With DFT (r2SCAN), we obtain for Ag at the Pd position (11-fold site) in palladium tin germanide (Pd$_{7}$SnGe$_{2}$) (Fmmm, No. 69) (1 in 21) an a-axis lattice constant of 5.696 Å, a unit-cell edge length b of 5.697 Å, a cell length c of 20.11 Å, an average distance from the dopant site to its 2 nearest neighbors of 2.599 Å and a volumetric strain based on volume per atom of 0.705 %.
Calculations on Ba at the Y position in perovskite GaYO$_{3}$ (1 in 8) with DFT (r2SCAN) yield an a-axis lattice constant of 5.542 Å, a unit-cell edge length b of 7.607 Å, a cell length c of 5.317 Å, an average distance from the dopant site to its 8 nearest neighbors of 2.647 Å and a volumetric strain based on volume per atom of 2.116 %.
Calculations on Ta at the Ti position in hafnium titanium carbide (Hf$_{3}$Ti$_{2}$C$_{5}$) (C2/m, No. 12) (1 in 6) with DFT (r2SCAN) yield an a-axis lattice constant of 5.556 Å, a unit-cell edge length b of 16.02 Å, a cell length c of 3.208 Å, an average distance from the dopant site to its 6 nearest neighbors of 2.250 Å and a volumetric strain based on volume per atom of 0.375 %.
Calculations on Cd$_{3}$O$_{2}$S (Cc, No. 9) with hybrid DFT (HSE06) yield an a-axis lattice constant of 6.502 Å, a unit-cell edge length b of 11.37 Å, a cell length c of 6.463 Å, a density of 5.893 g/cm³, an average nearest-neighbor distance ⟨d$_{NN}$⟩ of 2.249 Å and a cell angle beta (conventional cell) of 108.8 deg.
With DFT (PBEsol), we obtain for a substitutional chlorine impurity at the oxygen site (site 2 of 4) in I2 O8 U1 (P2₁/c) (substitution level 1/32) an a-axis lattice constant of 4.164 Å, a unit-cell edge length b of 16.07 Å, a cell length c of 5.878 Å, a mean shortest interatomic distance from the doping site of 2.497 Å and a volumetric strain based on volume per atom of 3.158 %.
Calculations on Ni at the Co position in Fe$_{2}$Co intermetallic (P-6m2, No. 187) (12.5% Ni) with DFT (PBEsol) (remark: doubtful: the cells may be in different spin or electronic states, so their differences needn't come from the stated change) yield an a-axis lattice constant of 2.439 Å, a cell length c of 11.70 Å, an average distance from the dopant site to its 12 nearest neighbors of 2.440 Å and a volumetric strain based on volume per atom of 2.154 %.
With DFT (r2SCAN), we obtain for Mo at the Zr position (site 2 of 2) in hafnium zirconium nitride (Hf$_{4}$Zr$_{3}$N$_{8}$) (C2/m, No. 12) (1 in 6) an a-axis lattice constant of 8.999 Å, a unit-cell edge length b of 9.025 Å, a cell length c of 6.365 Å, an average distance from the dopant site to its 6 nearest neighbors of 2.255 Å and a volumetric strain based on volume per atom of -1.375 %.
With DFT (PBEsol), we obtain for Cu substituting for Mn (site 3 of 4) in Zr3TaMn8 (Cm) (1 in 24) an a-axis lattice constant of 8.546 Å, a unit-cell edge length b of 4.824 Å, a cell length c of 8.351 Å, an average distance from the dopant site to its 6 nearest neighbors of 2.481 Å and a volumetric strain based on volume per atom of 0.102 %.
With DFT (r2SCAN), we obtain for Mg3Zn4O7 (R3) an a-axis lattice constant of 8.527 Å and a cell length c of 7.889 Å.
Calculations on Si at the Al position in Al$_{2}$Sc$_{6}$CO (Fm-3m, No. 225) (1 in 8) with DFT (r2SCAN) yield an a-axis lattice constant of 8.848 Å, an average distance from the dopant site to its 12 nearest neighbors of 3.105 Å and a volumetric strain based on volume per atom of -0.703 %.
Measurements on MoSi2 (P6222) find a = 4.596, c = 6.55 Å (CrSi2 type, hexagonal, 300 K). Calculations on C40 molybdenum disilicide with DFT (r2SCAN) yield an a-axis lattice constant of 4.586 Å and a cell length c of 6.581 Å.
With DFT (r2SCAN), we obtain for Sr at the Ba position (next to 6 Au and 12 Pt) in Ba$_{2}$Pt$_{5}$Au$_{5}$ intermetallic (Pmmm, No. 47) (1 in 4) an a-axis lattice constant of 4.489 Å, a unit-cell edge length b of 5.589 Å, a cell length c of 9.776 Å, an average distance from the dopant site to its 18 nearest neighbors of 3.438 Å and a volumetric strain based on volume per atom of -0.845 %.
Calculations on Si at the Mg position in layered hexagonal MoMgN$_{2}$ (1 in 8) with DFT (r2SCAN) yield an a-axis lattice constant of 2.908 Å, a cell length c of 10.47 Å, an average distance from the dopant site to its 6 nearest neighbors of 1.989 Å and a volumetric strain based on volume per atom of -0.567 %.
Calculations on Zn substituting for In (site 2 of 5) in Sr2MgIn7 (P-4m2) (1 in 28) with DFT (r2SCAN) yield an a-axis lattice constant of 4.764 Å, a cell length c of 12.42 Å, an average distance from the dopant site to its 4 nearest neighbors of 2.803 Å and a volumetric strain based on volume per atom of -1.526 %.
Calculations on Cl at the S position in Fe$_{2}$SSe (P4mm, No. 99) (1 in 8) with r2SCAN+rVV10 (remark: doubtful) yield an a-axis lattice constant of 3.601 Å, a cell length c of 5.212 Å and a volumetric strain based on volume per atom of -0.100 %.
Calculations on potassium zirconium tantalum oxide (K$_{3}$ZrTa$_{2}$O$_{9}$) (P-3m1, No. 164) with DFT (r2SCAN) yield an a-axis lattice constant of 5.734 Å and a cell length c of 7.029 Å.